With DFT-PBEsol, we obtain for Hf3Zr3Si2O16 in F222, #22 a ΔE_mix vs. P-43m Zr3SiO8 and P-43m Hf3SiO8 of 0.674 meV/atom.